| Compound | Space group | System | Method | Remark | Result |
|---|---|---|---|---|---|
| La2PbSnO6 | R-3 | In substituting for Pb, 1 in 4 | DFT (PBE) | - | net spin moment of the cell 1 μB; largest spin moment on one atom 0.194 μB |
| gamma-Y2Si2O7 | P21/c | (0 1 0) slab, 5.4 Å film | r2SCAN meta-GGA | - | electron affinity 2.11 eV |
| ordered In0.5Al0.5N | R3m | - | DFT (PBEsol) | - | lattice constant a 3.300 Å; lattice constant c 16.39 Å; density 5.471 g/cm³; mean distance to the nearest neighbour 1.951 Å; mean distance from Al to its 4 nearest neighbours 1.953 Å |
| NiAl5 | Cmmm | (1 0 0) slab, 7.8 Å film | DFT (PBE) | - | work function 4.43 eV |
| Cs2Al2S3O | R-3m | - | DFT (PBE) | - | volume 28.6 Å³/atom |
| Ga6P2As3Sb | P3m1 | As_P^0 center (site 1 of 2), 36-atom cell | DFT (PBEsol) | - | mean outward shift of the defect site's first shell of neighbours 0.068 Å; largest shift of a host atom 0.070 Å |
| Na4Li2ZnGa2 | Cm | - | PET-OMat-S (machine-learned potential) | doubtful: the cell and its end members may not have kept one structure | energy of mixing from Na6ZnGa2 and Li6ZnGa2 in the C2/m structure 43.24 meV/atom |
| MnZnF2Cl2 | Cmmm | - | PET-OMat-S (machine-learned potential) | - | volume 16.9 Å³/atom |
| FeMoPSb | Pm | - | DFT (PBE) | - | formation energy -0.15 eV/atom |
| L12 AuPd3 | - | (1 1 1) slab, 6.8 Å film | DFT (PBEsol) | - | mean distance to the nearest neighbour 2.762 Å; distance between the film's outermost nuclei 4.678 Å; shortest distance between two atoms 2.759 Å |
| Co2SiO4 | I41/amd | Ga_Si center, 1 in 4 | AM05 | doubtful: it includes the strain energy of another functional's geometry | substitution energy 2.60 eV |
| Si5CGe4 | Imm2 | (1 0 0) slab, 5.6 Å film | PET-OMat-S (machine-learned potential) | - | surface energy 0.96 J/m2 |
| ordered Mg0.75Zn0.25O | P21/m | - | DFT (PBE) | - | computed widest gap near the Fermi level 3.149 eV; computed gap between filled and empty levels 3.149 eV |
| Pt2Si | I4/mmm | Si_Pt^0 center, 24-atom cell | revTPSS | - | density of states within about 0.4 eV of the Fermi level 0.361 states/eV per atom |
| ordered Si0.75Ge0.25C | P-43m | - | r²SCAN+D3(BJ) | - | energy of mixing from SiC and GeC in the F-43m structure 5.185 meV/atom |
| AlCu | R-3m | (10-10) slab, 4.0 Å film | DFT (PBE) | - | work function 4.46 eV |
| TiSiC2 | P3m1 | Bi_Si center (site 1 of 3), 11.1% Bi | DFT (PBEsol) | - | lattice constant a 3.214 Å; lattice constant c 16.04 Å; mean distance from the doped site to its 4 nearest neighbours 2.197 Å; change in volume per atom 3.100 % |
| WP2 | C2/m | Se_P center (8-fold site), 1 in 24 | optB86b-vdW | - | density of states within about 0.4 eV of the Fermi level 0.330 states/eV per atom |
| Ga2Al3As4Sb | R3m | (11-20) slab, 6.2 Å film | PET-OMat-S (machine-learned potential) | - | surface energy 0.62 J/m2 |
| BaNa2S2 | P-3m1 | (11-20) slab, 6.8 Å film | DFT (PBE) | - | computed band gap 1.90 eV |
| K5Sr2Sb3 | I4/mmm | - | PBE+D4 | - | volume 42.0 Å³/atom |
| Al3P2As | P3m1 | (11-20) surface, 5.9 Å film | PBE+D3(BJ) | - | electron affinity 5.13 eV |
| GeC3 | P-4m2 | Li_i^0 center, 32-atom cell, C-rich | optB88-vdW | doubtful: it includes the strain energy of another functional's geometry | formation energy 4.03 eV |
| HfGeSi4N8 | Pm | - | PET-OMat-S+D3(BJ) (machine-learned potential) | - | formation energy -1.04 eV/atom |
| MgZn2S3 | Cc | (010) surface, 17.2 Å film | DFT-LDA | - | mean distance to the nearest neighbour 2.297 Å; distance between the film's outermost nuclei 15.60 Å; shortest distance between two atoms 2.217 Å |
| ZrPtSe3Te | P3m1 | neutral Zr interstitial, 24-atom cell | optB88-vdW | - | density of states within about 0.4 eV of the Fermi level 0.472 states/eV per atom |
| body-centered tetragonal Sn | I4/mmm | - | r²SCAN+rVV10 | - | density of states within about 0.4 eV of the Fermi level 0.509 states/eV per atom |
| Nb2CAs MAX phase | P63/mmc | neutral As vacancy, 32-atom cell, from the pure elements | DFT (PBEsol) | - | formation energy 2.44 eV |
| TiMo5Co4Si6 | Amm2 | - | SevenNet-l3i5 (machine-learned potential) | - | volume 13.2 Å³/atom |
| AgAuRe2O8 | I-4 | - | DFT-LDA | - | mean electron effective mass 0.80 m_e |
| CsCl-type CsBr | Pm-3m | - | DFT (PBEsol) | - | volume 38.0 Å³/atom |
| CaF2-type PtGa2 | - | Zn_Ga center, 1 in 16 | DFT (PBEsol) | - | density of states within about 0.4 eV of the Fermi level 0.418 states/eV per atom |